Calculated properties

Crystal, Space group, Case, Functional, Remark, Result
NbC, "Fm-3m, No. 225", Cr atom occupying a Nb lattice site, optB86b-vdW on r2SCAN geometries, not checked against measurements, solution energy of Cr relative to bulk Cr and bulk Nb 1.93 eV
Ti3SiC2, "P6_3/mmc, No. 194", In atom occupying a C lattice site, r2SCAN, not checked against measurements, dissolution energy of In with bulk In and diamond as reference states 7.69 eV
single interstitial Co atom in a-LaAlO3, -, "charge 0, mean over cells' lowest sites", r2SCAN, not checked against measurements; a learned potential made the glass, heat of solution relative to bulk Co 2.37 eV; solution energy referenced to the isolated Co atom -2.26 eV
TaN, "P-62m, No. 189", "Ir atom occupying a N lattice site, rich limits set by the pure elements or spontaneous vacancies, ignoring other compounds", optB86b-vdW on r2SCAN geometries, not checked against measurements; may not be converged with the cell's size, heat of solution of bulk iridium at the Ta-rich limit 5.38 eV; heat of solution of bulk iridium at the N-rich limit 8.06 eV